Calculated properties

Crystal	Space group	Case	Theory	Remark	Computed widest band gap in the vicinity of the Fermi level [eV]	Computed energy of the lowest unoccupied state relative to the highest occupied state [eV]	experiment
rhombohedral Li₁₆Nb₂N₈O	R-3, no. 148	neutral Li vacancy (next to 6 Li and 4 N), 27-atom cell	vdW-DF	-	3.433	0.000	-
rhombohedral Al₇P₂As₅	R3m, no. 160	neutral Al vacancy (site 4 of 7), 56-atom cell	DFT-LDA	doubtful: the moment doesn't fit the electron count, so bands are partly filled on this k-mesh	0.746	0.000	-
rhombohedral Sc₂PbSnO₆	R3, no. 146	neutral H in an interstitial position, 30-atom cell	GGA-PBEsol	-	1.299	0.000	-
chalcopyrite magnesium silicon phosphide	I-42d, no. 122	-	r²SCAN	-	1.652	1.652	band gap = 2.03 eV (chalcopyrite, 298 K, pseudodirect, E perpendicular to c, photoconductivity)
MgZnGe2O6	R3	-	DFT-LDA	-	3.054	3.054	-
magnesite (magnesium carbonate)	R-3c, no. 167	neutral O vacancy, 40-atom cell	HSE06@PBE	-	4.988	4.988	-
triclinic silica (SiO₂)	P1, no. 1	-	HSE06@PBE	-	7.543	7.543	SiO2 (quartz, P3121): band gap = 9.0 eV (approximate)
alpha-cadmium sulfate	Pmn2₁, no. 31	substitutional In impurity at the Cd site, 1 in 4	r²SCAN	-	2.203	0.000	-